Calculated properties

DFT (r2SCAN) gives BiSbO3 [P21/c] a net spin moment of 0.00 μ_B/atom.
DFT (r2SCAN) predicts that ordered Zr0.25Ti0.75Fe2Si [Pm-3m] has an atomic volume of 11.6 A^3/atom.